Calculated properties

## CoFe₃MnNi₃ [I4mm]
HSE results
remark: doubtful: it includes the strain energy of another functional's geometry
energy of mixing from Mn2Fe3Ni3 and Co2Fe3Ni3 in the P4mm structure: 10.86 meV/atom